Simulation summary

According to PBEsol ΔSCF on r2SCAN+rVV10 geometries, a C atom (bonded to 2 H, N and C) of intact adsorbed HNEtMe on OH-terminated amorphous Al2O3 (7.2 OH nm⁻²) (adsorption density 0.90 nm⁻²) (remark: not checked against measurements; one small patch, and a learned potential made the glass; the surface is metastable, as it has a lower form) has a core-level C 1s binding-energy shift (relative to C bonded to 2 H, N and C in gaseous HNEtMe) of -0.17 eV.

At the r2SCAN ΔSCF on r2SCAN+rVV10 geometries level, a C atom (in C9H9O3Ru; bonded to O and Ru; one of 3 alike) of the adsorbed product of the step Ru(dmbd)(CO)3 → C9H9O3Ru* + H* (Ru(dmbd)(CO)3 dissociates at a C-H bond of one of the diene's methyls; dmbd = 2,3-dimethylbutadiene) on bare Ru(0001) (coverage 0.99 per nm²) (remark: not checked against measurements; the product may have lower forms; a charge-transfer final state, so the main line may lie higher) shows a chemical shift ΔE_b of the C 1s photoelectron line, aligned to vacuum by adding the pre-adsorption work function and referred to C attached to O and Ru in gas-phase Ru(dmbd)(CO)3 of -1.21 eV and a final-state (screening) part of the C 1s shift (relative to C bonded to O and Ru in gaseous Ru(dmbd)(CO)3, after adding the adsorbate-free surface's work function) of -2.37 eV.

At the PBEsol ΔSCF on r2SCAN+rVV10 geometries level, a C atom (bonded to 3 H and Al; one of 2 alike) of intact adsorbed AlHMe2 on α-cristobalite SiO2(101) with 4.9 Q³ silanols/nm² (adsorption density 0.61 nm⁻²) (remark: not checked against measurements) shows a core-level C 1s binding-energy shift (relative to C bonded to 3 H and Al in gaseous AlHMe2) of -1.04 eV.

According to r2SCAN ΔSCF on r2SCAN+rVV10 geometries, a C atom (in C5H9O2; bonded to 3 H and C; one of 3 alike) of reacted tBuCOOH (split into C5H9O2 (on Ti) and H (on Ti)) on bare TiN(100) (coverage 0.86 per nm²) (remark: not checked against measurements; other products may be lower; the hole is probably overscreened in this small cell; a charge-transfer final state, so the main line may lie higher) has a core-level C 1s binding-energy shift (relative to C bonded to 3 H and C in gaseous tBuCOOH, after adding the adsorbate-free surface's work function) of -1.92 eV and a final-state (screening) part of the C 1s shift (relative to C bonded to 3 H and C in gaseous tBuCOOH, after adding the adsorbate-free surface's work function) of -1.24 eV.

At the r2SCAN ΔSCF on r2SCAN+rVV10 geometries level, a C atom (in C2H6Al; bonded to 3 H and Al) of reacted AlHMe2 (split into C2H6Al (on Ru) and H (on Ru)) on bare RuAl(110) (coverage 1.00 per nm²) (remark: not checked against measurements; other products may be lower) shows a core-level C 1s binding-energy shift (relative to C bonded to 3 H and Al in gaseous AlHMe2, after adding the adsorbate-free surface's work function) of -1.46 eV, an initial-state part of the C 1s shift (relative to C bonded to 3 H and Al in gaseous AlHMe2, after adding the adsorbate-free surface's work function) of 0.50 eV and a final-state (screening) part of the C 1s shift (relative to C bonded to 3 H and Al in gaseous AlHMe2, after adding the adsorbate-free surface's work function) of -1.96 eV.

According to HSE06 ΔSCF on r2SCAN+rVV10 geometries, a C atom (bonded to O and 2 C; one of 2 alike) of intact adsorbed acetylacetone (enol) on fluorinated monoclinic HfO2(-111) surface (18.3 F/nm²) (adsorption density 0.76 nm⁻²) (remark: not checked against measurements; the surface is metastable, as it has a lower form; a bond of the surface opens) has a C 1s binding energy shift vs. gas-phase acetylacetone (reference C bonded to O and 2 C, bond lengths to non-H atoms 1.25, 1.43 and 1.50 Å) of 2.02 eV.

At the PBEsol ΔSCF on r2SCAN+rVV10 geometries level, a C atom (bonded to H, 2 C and Ru; one of 6 alike) of intact adsorbed RuCp2 on bare Ir(111) (coverage 0.98 per nm²) (remark: not checked against measurements; partly dissociated, with a bond stretched by over 18%; at best metastable, as a reacted form is lower) shows a C 1s CLS (reference: C bonded to H, 2 C and Ru in RuCp2 gas, adsorbate-free surface WF added) of -0.15 eV.

According to PBEsol ΔSCF on r2SCAN+rVV10 geometries, a C atom (in C4H12NSi; bonded to 3 H and C; one of 2 alike) of the adsorbed product of the step Si-H* + SiH2(NEt2)2 → Si-SiH2(NEt2)* + HNEt2 on silicon (100) surface in the 2×1 reconstruction with one hydrogen atom bonded to each dimer atom (adsorption density 0.85 nm⁻²) (remark: not checked against measurements; the product may have lower forms) has a core-level C 1s binding-energy shift (relative to C bonded to 3 H and C in gaseous SiH2(NEt2)2) of -0.78 eV.

According to RPBE ΔSCF on r2SCAN+rVV10 geometries, a C atom (bonded to 3 H and O; one of 4 alike) of intact adsorbed Hf(OMe)4 on bare W(110) (coverage 0.88 per nm²) (remark: not checked against measurements) has a core-level C 1s binding-energy shift (relative to C bonded to 3 H and O in gaseous Hf(OMe)4, after adding the adsorbate-free surface's work function) of -1.14 eV.

At the r2SCAN ΔSCF on r2SCAN+rVV10 geometries level, a C atom (in C2H5; bonded to 3 H and C) of reacted ZnEt2 (split into C2H5Zn (on As) and C2H5 (on Ga)) on bare GaAs(110) (coverage 0.74 per nm²) (remark: not checked against measurements; other products may be lower) shows a core-level C 1s binding-energy shift (relative to C bonded to 3 H and C in gaseous ZnEt2) of -1.06 eV, an initial-state part of the C 1s shift (relative to C bonded to 3 H and C in gaseous ZnEt2) of 0.45 eV and a final-state (screening) part of the C 1s shift (relative to C bonded to 3 H and C in gaseous ZnEt2) of -1.51 eV.

According to r2SCAN ΔSCF on r2SCAN+rVV10 geometries, a C atom (in C7H13HfN2; bonded to H, 2 C and Hf; one of 5 alike) of the adsorbed product of the step N-Hf(C5H5)(NMe2)2* + NH3 → N-Hf(C5H5)(NH2)(NMe2)* + HNMe2 (earlier: HfCp(NMe2)3 binds at N-H and loses NMe2 as HNMe2) on NH2- and NH-covered beta-phase Si3N4(0001) (6.0 and 6.0 per nm², respectively) (adsorption density 0.67 nm⁻²) (remark: not checked against measurements; the product may have lower forms) has a C 1s BE shift from gas-phase CpHf(NMe2)3 (reference atom: C bonded to H, 2 C and Hf) of -0.93 eV, an initial-state part of the C 1s shift (relative to C bonded to H, 2 C and Hf in gaseous HfCp(NMe2)3) of -0.22 eV and a final-state (screening) part of the C 1s shift (relative to C bonded to H, 2 C and Hf in gaseous HfCp(NMe2)3) of -0.71 eV.

At the RPBE ΔSCF on r2SCAN+rVV10 geometries level, a C atom (bonded to H and 2 C, and to Mo of the surface; C-C 1.44 to 1.47 Å, C-surface Mo 2.15 Å) of intact adsorbed thiophene on uncovered (110) face of molybdenum (adsorption density 0.89 nm⁻²) (remark: not checked against measurements; at best metastable, as a reacted form is lower) shows a core-level C 1s binding-energy shift (relative to C bonded to H and 2 C in gaseous thiophene, after adding the adsorbate-free surface's work function) of -1.85 eV.

According to PBEsol ΔSCF on r2SCAN+rVV10 geometries, a C atom (bonded to 3 H and N; one of 6 alike) of intact adsorbed HfCp(NMe2)3 on clean CoSi2(111) surface with Si–Co–Si trilayer termination (adsorption density 0.91 nm⁻²) (remark: not checked against measurements) has a C 1s core-level shift relative to C bonded to 3 H and N in gas-phase HfCp(NMe2)3, with the work function of the adsorbate-free surface added of 0.06 eV.

According to HSE06 ΔSCF on r2SCAN geometries, a C substitutional on N adjacent to a Si substitutional on Al (C_{N}–Si_{Al}) in aluminum nitride (AlN) (charge 0, atom: C with 1 Si at 1.78 Å and 3 Al at 1.93 to 1.95 Å, part of the defect) (remark: such values missed their lab check) has a C 1s XPS chemical shift vs. C on the N site (q = -1) of 1.26 eV.